Computed values

Compound	Space group	System	Method	Remark	Result
Al2CdIn2O8Zn	Cm	-	DFT-LDA	-	atomic volume 11.4 Å³/atom
Cu3Rh2	R-3m	biaxial ε∥ = +0.5%, (0001) plane	GGA-PBEsol	without LO-TO splitting	highest-frequency Γ mode without LO–TO splitting 259 cm⁻¹
AlCa2Ir2Si	P4mm	-	PET-MAD-S 1.6 (machine-learned potential)	-	c44 36.00 GPa; Hill-averaged Poisson ratio 0.181; isotropic aggregate VP 4.192 km s⁻¹; speed of sound (shear waves, polycrystal) 2.617 km s⁻¹; θD^el 310.3 K
CaOCl	C2/m	-	BEEF-vdW	-	atomic volume 21.1 Å³/atom